Simulation summary

Compound & Case & Method & Remark & ⁷¹Ga quadrupole coupling constant (C_Q) [MHz] \\
\hline
amorphous InGaZnO4 & Ga atom (bonded to 5 O; 3.43 Å from the defect) at interstitial H (charge -1; as a hydroxyl; nearest metals Zn at 2.4 Å, Zn at 2.5 Å, In at 2.6 Å, Zn at 3.0 Å and Ga at 3.4 Å) & HSE06 on r2SCAN geometries & such values missed their lab check; a learned potential made the glass; metals trap two of the electrons, and in HSE06 such forms are almost never as stable as charge +1; the sign means little, as η is near 1 & 9.5 \\